Computed values

Hf2InN (P63/mmc, #194) was studied in HSE06, where its electronic density of states near the Fermi level (within about 0.2 eV) equals 0.301 states/eV per atom.
Within WC, NiS2 (Pnnm, #58) (on the lattice of NiSe2) is found to have an electronic density of states near the Fermi level (within about 0.2 eV) of 0.867 states/eV per atom.
Within PBEsol, NiAuSn (I4/mmm, #139) (-1.5% uniaxial strain along [100]) is found to have an electronic density of states near the Fermi level (within about 0.2 eV) of 0.655 states/eV per atom, a strain energy per atom of 1.219 meV per atom and a uniaxial tensile stress (negative in compression) of -1.473 GPa.
HfCo2Cu (P4/mmm, #123) was studied in rVV10, where its electronic density of states near the Fermi level (within about 0.2 eV) equals 0.861 states/eV per atom, its average Fermi velocity equals 1.993 10⁵ m/s, its spin polarisation of the electronic states near the Fermi level equals -76.48 % and its largest local spin magnetic moment μ_spin equals 0.454 μB.
Within HISS+SOC, WIrGe (F-43m, #216) is found to have an electronic density of states near the Fermi level (within about 0.2 eV) of 0.516 states/eV per atom and an average Fermi velocity of 3.868 10⁵ m/s.
Within WC, Pt2CuLi (Pmmm, #47) is found to have an electronic density of states near the Fermi level (within about 0.2 eV) of 0.716 states/eV per atom and an average Fermi velocity of 4.190 10⁵ m/s.
Sc3Ni2Hg (P4/mmm, #123) (on the lattice of Sc3Ni2Zn) was studied in HSE06, where its electronic density of states near the Fermi level (within about 0.2 eV) equals 0.493 states/eV per atom.
Within r2SCAN, Ti2AlN (P63/mmc) is found to have an electronic density of states near the Fermi level (within about 0.2 eV) of 0.447 states/eV per atom.
ordered Hf0.5Zr0.5SeTe (P-3m1, #164) was studied in r²SCAN+rVV10, where its electronic density of states near the Fermi level (within about 0.2 eV) equals 0.203 states/eV per atom.
Within r²SCAN+SOC, Zn5SnSi (P4/mmm, #123) (on the lattice of Pd5SnSi) is found to have an electronic density of states near the Fermi level (within about 0.2 eV) of 0.308 states/eV per atom.
Zr2WN3 (Immm, #71) was studied in AM05, where its electronic density of states near the Fermi level (within about 0.2 eV) equals 0.391 states/eV per atom.
ZrCu6Al (P4/mmm, #123) (on the lattice of ZrNi6Al) was studied in PBEsol, where its electronic density of states near the Fermi level (within about 0.2 eV) equals 0.549 states/eV per atom.
PtCuPSe2 (Cmc21, #36) was studied in AM05, where its electronic density of states near the Fermi level (within about 0.2 eV) equals 0.143 states/eV per atom.
Within r2SCAN, TaVGa (Imma, #74) is found to have an electronic density of states near the Fermi level (within about 0.2 eV) of 0.673 states/eV per atom.
Within optB88-vdW, Mg3Ca (Fm-3m, #225) (on the lattice of Mg3La) is found to have an electronic density of states near the Fermi level (within about 0.2 eV) of 0.609 states/eV per atom and an average Fermi velocity of 6.282 10⁵ m/s.
NbMo2C2 (R-3m) was studied in r2SCAN, where its electronic density of states near the Fermi level (within about 0.2 eV) equals 0.500 states/eV per atom, its Drude plasma energy ħω_p averaged over directions equals 5.843 eV, its basal-plane Drude plasma energy ħω_p equals 6.325 eV, its ωp ∥ c equals 4.733 eV, its ρ × λ (directional average) equals 8.413 10⁻¹⁶ Ω m² and its ρλ figure of merit for basal-plane transport equals 7.307 10⁻¹⁶ Ω m².
Within PBEsol, Ti4TaRu3Al2 (P4mm, #99) is found to have an electronic density of states near the Fermi level (within about 0.2 eV) of 0.920 states/eV per atom, a G_Hill of 66.44 GPa, a VRH Young's modulus of 176.2 GPa, a C11 of 314.9 GPa, a C12 of 105.2 GPa and a C13 of 144.0 GPa.
ordered ZrSSe0.5Te0.5 (P3m1, #156) (+0.5% biaxial strain in the (0001) plane) was studied in LDA, where its electronic density of states near the Fermi level (within about 0.2 eV) equals 0.271 states/eV per atom, its strain energy per atom equals 0.477 meV per atom and its average of the two in-plane principal stresses (tension taken as positive) equals 0.716 GPa.
AgCuAl4 (P4/mmm, #123) (on the lattice of AgCuGa4) was studied in r²SCAN+D3(BJ), where its electronic density of states near the Fermi level (within about 0.2 eV) equals 0.229 states/eV per atom.
ordered K0.5Na0.5TlSi (P4mm, #99) was studied in HSE06 (remark: doubtful), where its electronic density of states near the Fermi level (within about 0.2 eV) equals 0.138 states/eV per atom.
CaPt5 (P6/mmm, #191) was studied in r2SCAN, where its electronic density of states near the Fermi level (within about 0.2 eV) equals 0.572 states/eV per atom.
Within vdW-DF3-opt1, V5Mo2 (I4/mmm, #139) (at 10 GPa) is found to have an electronic density of states near the Fermi level (within about 0.2 eV) of 1.098 states/eV per atom.
Within HSE03, Ga2AlP2As (P-3m1, #164) (at 6 GPa) is found to have an electronic density of states near the Fermi level (within about 0.2 eV) of 0.287 states/eV per atom.
ScZrSi2Bi2 (P4mm, #99) was studied in r²SCAN+SOC, where its electronic density of states near the Fermi level (within about 0.2 eV) equals 0.528 states/eV per atom.